First-principles data

SnO glass (atomic ratio Sn:O = 33.3:66.7), Ni_Sn center, average over sites by HSE (remark: this method missed its lab check; a learned potential made the glass; only 1 of 6 sites gave a value) -> vertical level above valence band (charge 0 to -1) 2.60 eV, vertical level below conduction band (charge 0 to -1) -0.18 eV